Simulation summary

Nb6Pt7 (R-3m) was studied in PET-OMat-S (machine-learned potential), where its bulk modulus B equals 217 GPa. TaMg3O4 (Cmmm) (lattice fixed to that of Mg3VO4) was studied in r2SCAN, where its bulk modulus B equals 219 GPa. Within r2SCAN, Al4Co3Pt (P4/mmm) is found to have a bulk modulus B of 202 GPa. Cu2CdI4 (I-42m) was studied in PBEsol, where its bulk modulus B equals 21 GPa. In4Ga2P5As (P3m1) was studied in PET-OMAD-S (machine-learned potential), where its bulk modulus B equals 66 GPa. Within PET-OMat-S+D3(BJ) (machine-learned potential), Zn4As3P5 (P1) is found to have a bulk modulus B of 67 GPa. Within SevenNet-0 (machine-learned potential), Cr4C3O (Cmmm) (remark: doubtful: it relaxed to a cell whose proportions differ from the given one's by over 8%) is found to have a bulk modulus B of 304 GPa. Within MACE-MPA-0 (machine-learned potential), Zn6NiMn (Fm-3m) (remark: not the ground state) is found to have a bulk modulus B of 100 GPa.